{"formula": "cubic MgTe (magnesium telluride)", "sg": "F4̄3m, No. 216", "case": "+1% biaxial strain in the (110) plane, other dimensions held", "xc": "PBEsol", "average electronic part of the relative permittivity": 5.582, "direction-averaged n(0)": 2.362}
{"formula": "cubic Ba₂GaTaO₆", "sg": "Fm3̄m, No. 225", "xc": "PBEsol", "remark": "doubtful", "directionally averaged hole effective mass (harmonic mean) [m_e]": 1.258}
{"formula": "trigonal Ge₂Te₃", "sg": "P3̄1m, No. 162", "case": "+1.5% uniaxial strain along [0001], other dimensions held", "xc": "r2SCAN+rVV10", "mean nearest-neighbour distance [Å]": 2.619, "smallest first-neighbour distance of germanium [Å]": 2.419, "longest Ge bond length in the first coordination shell [Å]": 2.935}
{"formula": "monoclinic HfWO₅", "sg": "C2/m, No. 12", "case": "Cm order with 71% unlike pairs", "xc": "PBEsol", "calculated Eg [eV]": 1.85}